Computed values

1. clean diamond(100)-(2×1) surface with symmetric dimers, reacted SiH4 (split into SiH3 (on C) and H (on C)), surface coverage 0.99 nm⁻²: r²SCAN on r²SCAN+rVV10 geometries (remark: other products may be lower) change in the vacuum energy level from the adsorbate-free to the adsorbate-covered surface -0.36 eV
2. bare GaN(10-10), intact adsorbed XeF2, coverage 1.01 per nm²: r²SCAN on r²SCAN+rVV10 geometries (remark: at best metastable, as a reacted form is lower) change in the vacuum energy level from the adsorbate-free to the adsorbate-covered surface -0.20 eV
3. bare InP(110), intact adsorbed NH3, coverage 0.68 per nm²: r²SCAN on r²SCAN+rVV10 geometries change in the vacuum energy level from the adsorbate-free to the adsorbate-covered surface -0.47 eV
4. bare, unpassivated (1̄11) surface of the monoclinic polymorph of ZrO₂, intact adsorbed Ti(NMe2)4, surface coverage 0.75 nm⁻²: r²SCAN on r²SCAN+rVV10 geometries change in the vacuum energy level from the adsorbate-free to the adsorbate-covered surface -0.70 eV
5. hydroxylated monoclinic HfO2(-111), with 2.3 terminal OH and 2.3 bridging OH per nm², adsorbed product of the step O-H* + Sb(NMe2)3 → O-Sb(NMe2)2* + HNMe2, coverage 0.76 per nm²: r²SCAN on r²SCAN+rVV10 geometries (remark: the product may have lower forms) change in the vacuum energy level from the adsorbate-free to the adsorbate-covered surface -0.84 eV
6. bare anatase-phase TiO₂ (101) substrate, intact adsorbed InMe3, surface coverage 0.86 nm⁻²: r²SCAN on r²SCAN+rVV10 geometries change in the vacuum energy level from the adsorbate-free to the adsorbate-covered surface -0.07 eV
7. amorphous InGaZnO₄ bearing 6.9 OH groups per square nanometer, adsorbed product of the step O-W(NtBu)2(NMe2)* + H2O → O-W(NtBu)2(OH)* + HNMe2 (earlier: W(NtBu)2(NMe2)2 binds at O-H and loses NMe2 as HNMe2), surface coverage 0.86 nm⁻²: r²SCAN on r²SCAN+rVV10 geometries (remark: one small patch, and a learned potential made the glass; the surface is metastable, as it has a lower form; the product may have lower forms) change in the vacuum energy level from the adsorbate-free to the adsorbate-covered surface -0.55 eV
8. α-quartz SiO₂(101̄0) with 7.6 vicinal OH/nm², intact adsorbed HfCl4, surface coverage 0.76 nm⁻²: r²SCAN on r²SCAN+rVV10 geometries change in the vacuum energy level from the adsorbate-free to the adsorbate-covered surface 0.58 eV
9. hydroxylated bixbyite In2O3(111), with 3.4 bridging OH per nm², adsorbed product of the step O-H* + ZrCp(NMe2)3 → O-Zr(C5H5)(NMe2)2* + HNMe2, coverage 0.56 per nm²: r²SCAN on r²SCAN+rVV10 geometries (remark: the product may have lower forms) change in the vacuum energy level from the adsorbate-free to the adsorbate-covered surface -0.24 eV
10. bare 2×2 adatom–rest-atom reconstructed (111) face of Si, intact adsorbed pyridine, surface coverage 0.65 nm⁻²: r²SCAN on r²SCAN+rVV10 geometries (remark: the real surface's full reconstruction is left out) change in the vacuum energy level from the adsorbate-free to the adsorbate-covered surface -0.35 eV
11. fluorinated wurtzite ZnO(10-10), with 11.9 F per nm², intact adsorbed MoO2Cl2, coverage 0.75 per nm²: r²SCAN on r²SCAN+rVV10 geometries (remark: the surface is metastable, as it has a lower form; partly dissociated, with a bond stretched by over 18%; at best metastable, as a reacted form is lower; a bond of the surface opens) change in the vacuum energy level from the adsorbate-free to the adsorbate-covered surface -0.17 eV